First-principles data

Ru (space group P63/mmc), cleavage through a sheet of Rh on Ru sites in the (0001) plane, 3.95 Rh per nm² or 1 per 4 primitive cells of the plane, neutral cell, cut between atomic planes 2.13 Å apart by r²SCAN -> traction (at a rigid opening of 0.25 Å) 31.7 GPa, traction (at a rigid opening of 0.45 Å) 37.9 GPa, traction (at a rigid opening of 0.52 Å) 38.2 GPa, traction (at a rigid opening of 0.65 Å) 37.4 GPa, traction (at a rigid opening of 0.9 Å) 33.0 GPa, traction (at a rigid opening of 1.4 Å) 20.8 GPa
molybdenum (space group Im-3m, #229), cleavage along a (100) plane decorated with F interstitials, 2.52 F atoms/nm² (1 per 4 primitive surface cells), charge-neutral supercell, cleaved between atomic layers 1.58 Å apart by r²SCAN (remark: r2SCAN probably overstates the clean faces' magnetism) -> traction (at a rigid opening of 0.25 Å) 21.7 GPa, traction (at a rigid opening of 0.45 Å) 28.9 GPa, traction (at a rigid opening of 0.65 Å) 30.7 GPa, traction (at a rigid opening of 0.9 Å) 28.7 GPa, traction (at a rigid opening of 1.4 Å) 20.0 GPa, traction (at a rigid opening of 2.2 Å) 9.06 GPa